1. Sn3S5Se (Cm, monoclinic): r2SCAN+D3(BJ) formation energy per atom -0.57 eV per atom
2. scandium nitride (Sc4N3) (Pm-3m, cubic): optB88-vdW formation energy per atom -1.83 eV per atom
3. HfPdCuIn (F-43m): PBEsol formation energy per atom -0.47 eV per atom
4. Cd3ZnO4 (R3m): r2SCAN formation energy per atom -1.24 eV per atom
5. Na2Rb2SeTe (P4mm, tetragonal): LAK formation energy per atom -1.21 eV per atom
6. intermetallic Mg6ZnAl (Pm-3, cubic): r2SCAN+D3(BJ) formation energy per atom 0.02 eV per atom
7. BiMg2AsP2 (P1, triclinic): r2SCAN formation energy per atom -0.34 eV per atom
8. barium cadmium selenide (BaCdSe2) (P6_3/mmc, hexagonal): SG4 formation energy per atom -1.17 eV per atom
9. ScCaTeSe (R3m, rhombohedral): rev-vdW-DF2 formation energy per atom -1.63 eV per atom
10. Y3CuO6 (P-1): r2SCAN+D3(BJ)-ATM formation energy per atom -3.11 eV per atom
11. tantalum niobium arsenide (TaNbAs2) (Pc, monoclinic): mBEEF (remark: doubtful: it includes the strain energy of another functional's geometry) formation energy per atom -0.65 eV per atom
12. Sn2HfSe4Te2 (C2/m, monoclinic): LDA (remark: doubtful: it includes the strain energy of another functional's geometry) formation energy per atom -0.50 eV per atom
13. Ga2PAs (C2/m, monoclinic): TM (remark: doubtful: it includes the strain energy of another functional's geometry) formation energy per atom -0.19 eV per atom
14. intermetallic Mg5Ag3 (Cmmm, orthorhombic): PET-OMat-S (machine-learned potential) formation energy per atom -0.18 eV per atom
15. Pb6HgSTe6 (R3m): r2SCAN-L (remark: doubtful: it includes the strain energy of another functional's geometry) formation energy per atom -0.44 eV per atom
16. barium magnesium cadmium germanide (Ba2MgCd3Ge4) (C222, orthorhombic): vdW-DF3-opt1 formation energy per atom -0.45 eV per atom
17. KHIBr (P63mc): PBEsol formation energy per atom -1.00 eV per atom
18. CaPdAg4 (F-43m): optB86b-vdW formation energy per atom -0.20 eV per atom
19. LuLaCdSiO6 (R3, rhombohedral): PBEsol formation energy per atom -2.79 eV per atom
20. zirconium tantalum niobium germanide (Zr2TaNbGe2) (Immm, orthorhombic): SCAN+rVV10 formation energy per atom -0.79 eV per atom
21. Cu3Ir4Pb2 (P-3m1): MS-PBEl formation energy per atom 0.47 eV per atom
22. tin mercury zinc telluride (SnHg2ZnTe4) (P3m1, trigonal): PET-OMat-S+D3(BJ) (machine-learned potential) formation energy per atom -0.12 eV per atom
23. tantalum tungsten nitride (Ta3W2N5) (P-6m2, hexagonal): r2SCAN formation energy per atom -0.84 eV per atom
24. Ga2Al2P2NSb (Pmm2, orthorhombic): LDA (remark: doubtful: it includes the strain energy of another functional's geometry) formation energy per atom -0.39 eV per atom
25. cesium lithium cadmium fluoride (CsLiCdF6) (P312, trigonal): r2SCAN+D3(BJ)-ATM formation energy per atom -2.08 eV per atom
26. ZnMg3NaPAs2 (Pmm2, orthorhombic): vdW-DF3-opt1 formation energy per atom -0.51 eV per atom
27. HfIr2Zn (P4/mmm): PET-MAD-S 1.6 (machine-learned potential) formation energy per atom -0.75 eV per atom
28. magnesium cadmium zinc oxide (MgCdZnO3) (Imm2, orthorhombic): HSE06 (remark: doubtful: it includes the strain energy of another functional's geometry) formation energy per atom -1.75 eV per atom
29. titanium vanadium molybdenum carbide (Ti6VMoC4) (R3m, rhombohedral): SevenNet-l3i5 (machine-learned potential) formation energy per atom -0.63 eV per atom
30. MgCdSTe (Pmm2, orthorhombic): MS0 formation energy per atom -0.88 eV per atom
31. intermetallic Hf4AuZn (Cmmm, orthorhombic): PBEsol formation energy per atom -0.31 eV per atom
32. L13 CuPt3: HSE06 (remark: doubtful: it includes the strain energy of another functional's geometry) formation energy per atom -0.18 eV per atom